According to DFT-r2SCAN, Co6HfGe6 [P6/mmm] has a formation energy of -0.16 eV per atom. At the DFT-r2SCAN level, beta-nickel diarsenide shows a formation energy of -0.28 eV per atom. At the r2SCAN+D4 level, HgSi2H6 [Pnnm] shows a formation energy of 0.06 eV per atom. According to DFT-r2SCAN, PbFCl-type europium(II) fluoride bromide has a formation energy of -3.28 eV per atom.